Calculated properties

rhombohedral Ba2Cu15Zn2 in R-3m; r2SCAN; reflectivity for light of wavelength 450 nm: 57 %; reflectivity for light of wavelength 550 nm: 62 %; reflectivity for light of wavelength 633 nm: 73 %; reflectivity for light of wavelength 650 nm: 75 %
orthorhombic PdZn2Al6 in Immm; r2SCAN; reflectivity for light of wavelength 450 nm: 70 %; reflectivity for light of wavelength 550 nm: 54 %; reflectivity for light of wavelength 633 nm: 43 %; reflectivity for light of wavelength 650 nm: 42 %
tetragonal Ca2GaSn2 in P4/mbm; r2SCAN; reflectivity for light of wavelength 450 nm: 51 %; reflectivity for light of wavelength 550 nm: 54 %; reflectivity for light of wavelength 633 nm: 54 %; reflectivity for light of wavelength 650 nm: 53 %
tetragonal Ca5AgSn4 in P4/mmm; r2SCAN; reflectivity for light of wavelength 450 nm: 39 %; reflectivity for light of wavelength 550 nm: 60 %; reflectivity for light of wavelength 633 nm: 69 %; reflectivity for light of wavelength 650 nm: 71 %